Computed values

formula & space group & system & theory & remark & result \\
\hline
bond scission of adsorbed NHN that gives N2* and H* on rhodium (211) & - & - & rev-vdW-DF2 & this method missed its lab check; the barrier may be far too high, as the path may not begin at the reactant's lowest pose & activation barrier from the adsorbed reactant 0.88 eV \\
clean C54-TiSi2(001) & - & O atom (bonded to N, and to Ti of the surface) of intact adsorbed NO, 0.64 nm⁻² coverage & RPBE ΔSCF on r²SCAN+rVV10 geometries & its lab check passed, but had no case like this; the thin slab distorts; the surface is metastable, as it has a lower form; at best metastable, as a reacted form is lower & core-level O 1s binding energy (from the Fermi level, calibrated to one measured line) 530.88 eV \\
cubic In2O3 & - & complex of nitrogen on the oxygen site and interstitial hydrogen, charge +1, spin 1/2, about C1 symmetry, nucleus: O with 4 In at 2.12 to 2.23 Å, 2.89 Å from the atom with the most spin & r²SCAN on HSE06 geometries & this charge is never the stable one; in a test radical the isotropic part was over 25% off the all-electron value & isotropic ¹⁷O hyperfine coupling a -9.17 MHz; axial ¹⁷O hyperfine coupling b (A∥ = a + 2b) -8.11 MHz \\
Ru & P63/mmc & adsorbed atomic C on the (0001) surface, unreconstructed, with the A step (close-packed, with a square microfacet), on the vicinal (01-19) surface with terraces 10.5 Å wide on average, between A and B steps in turn, one C per 8.1 Å of step, with C at the step, in an hcp hollow, bonded to 2 Ru of the step's foot and 1 Ru of the terrace & PBEsol & - & height above the unrelaxed step edge -1.01 Å; offset from the unrelaxed step edge towards the lower terrace 2.29 Å; shortest C-Ru distance 1.93 Å \\
single W adatom on Cu(111) with Zn in a quarter of its top layer & - & - & r²SCAN+rVV10 & the added element's arrangement is assumed & distance to the nearest Cu atom (at the easiest hop's saddle) 2.40 Å; height above the clean surface's outermost atom (at the easiest hop's saddle) 1.83 Å; Bader charge (at the easiest hop's saddle) 0.23 e; magnitude of its Hirshfeld spin moment (at the easiest hop's saddle) 3.67 μB \\
Ti + Ba system (two neutral atoms in free space) & - & pair energy minus the sum of the isolated-atom energies, lowest state found & scalar-relativistic Hartree-Fock & not checked against measurements & interaction energy (2.2 Å apart) 3.750 eV; interaction energy (2.4 Å apart) 2.380 eV; interaction energy (2.6 Å apart) 1.515 eV \\
palladium cadmium selenide Pd5CdSe & P4/mmm & at the r2SCAN equilibrium geometry & HSE06 + Boltzmann transport with a constant mean free path & the same calculation in r2SCAN missed its lab check & apparent carrier density from the size of the mean Hall coefficient at 295 K 2.38 ×10²² cm⁻³; Hall mobility at 295 K per nm of mean free path 0.990 cm²/(V s) \\
α-cristobalite SiO2(101) with 4.9 single silanols per nm² & - & etch step (*O)2Si(OH)2 + H2O(g) → (*O)Si(OH)3 + *OH (H2O breaking the Si-O back bond, with a neighbouring group of the surface as the proton's relay; once the site has reacted with 1 H2O), 1.63 nm² cell & r²SCAN+rVV10 & - & Si-O distance at the transition state (a bond that the reaction forms) 1.73 Å; O-H distance at the transition state (a bond that the reaction forms, shorter of two) 1.08 Å; O-H distance at the transition state (a bond that the reaction forms, longer of two) 1.36 Å; O-H distance at the transition state (a bond that the reaction breaks, shorter of two) 1.12 Å; O-H distance at the transition state (a bond that the reaction breaks, longer of two) 1.42 Å; Si-O distance at the transition state (a bond that the reaction breaks) 1.88 Å \\
beta-Si3N4 & - & carbon on the silicon site, charge -2, C1 symmetry, local vibrational mode: the 2nd highest of 2 found about its light atoms, in a phonon gap & r2SCAN & the defect has a further local mode, which wasn't calculated; may lie within the host's longitudinal optical band & share of the mode's kinetic energy (on an N 1.51 Å from the defect's C, the lower in share of 2 such) 0.05; angle of the motion from the c axis (for the defect's C) 6 degrees \\
gaseous BCl2(OPh)⁻ & - & doublet, anion of: dichloro(phenoxy)borane & ωB97X-D3(BJ) & - & Hirshfeld charge on the B atom -0.04 e; Hirshfeld charge on each Cl atom -0.28 e; Hirshfeld charge on the phenoxo ligand -0.40 e; Hirshfeld spin population on the B atom 0.63; lowest Hirshfeld spin population on one Cl atom 0.10; highest Hirshfeld spin population on one Cl atom 0.11 \\
gaseous AlMe2(OEt) & - & - & PBE0-D3(BJ) & - & Al-C distance (centre to ligand) 1.944 Å; Al-O distance (centre to ligand) 1.698 Å; intrinsic atomic orbital charge on the central Al 1.26 e; Bader charge on the central Al 2.36 e \\
H-terminated Si(110) with one H per top-layer Si atom & - & etch step (*Si)(*SiH)SiF2 + F(g) → (*SiH)SiF3 + *Si• (F• breaking the Si-Si back bond; once the site has reacted with 1 HF), periodic surface cell, 1.25 nm² in area & r²SCAN+rVV10 & - & zero-point correction to the reaction energy (from the separated reactants to the product) 0.07 eV \\
ZrCuSiAs & P4/nmm & r2SCAN structure & LAK + Boltzmann transport with a constant relaxation time & the same calculation in r2SCAN missed its lab check on Hall coefficients for a constant mean free path; a component's sign depends on the scattering that is assumed; so anisotropic that a polycrystal's value can lie far from the mean & ordinary weak-field Hall coefficient at 295 K (negative if electron-like) (field along a) -5.78 ×10⁻¹⁰ m³/C; ordinary weak-field Hall coefficient at 295 K (negative if electron-like) (field along c) 3.99 ×10⁻¹⁰ m³/C; ordinary weak-field Hall coefficient at 295 K (negative if electron-like) (averaged over directions) -2.52 ×10⁻¹⁰ m³/C \\
a-InGaZnO (In:Ga:Zn = 5:1:3) & - & Zn atom (bonded to 5 O at 2.01 to 2.21 Å), melt-quench model no. 1, without defects & LAK on r²SCAN geometries & such values missed their lab check; a learned potential made the glass & quadrupole coupling C_Q of ⁶⁷Zn 14.0 MHz \\
Sr in place of Zr at the 180° domain wall on (010) in polar orthorhombic (Pca21) ZrO2 & - & with the tetragonal pattern reversed and the polar layers in register, which is locally Pbca, charge -2, defect at (0, 0, 0) of the non-polar parent's cell, one defect per 54 Å² of wall & HSE06 on r²SCAN+rVV10 geometries & not checked against measurements; uncorrected for its images' field, which can attract the wall & binding energy to the wall (positive if they attract) 0.117 eV; size of its energy difference between the two domains 0.001 eV \\
RuCl2(CO)3* + AlH3* → RuCl(CO)3* + AlH3Cl* on RuAl(100) (Al termination) & - & - & harmonic transition-state theory on r²SCAN+rVV10//rev-vdW-DF2 & the same calculation in rev-vdW-DF2 missed its lab check on barriers; no saddle, as the path falls straight to the products & log10 of the forward rate constant in s⁻¹ (200 °C, per site at unit coverages) 9.6; log10 of the forward rate constant in s⁻¹ (300 °C, per site at unit coverages) 10.1; log10 of the forward rate constant in s⁻¹ (400 °C, per site at unit coverages) 10.4; log10 of the backward rate constant in s⁻¹ (300 °C, per site at unit coverages) 0.7 \\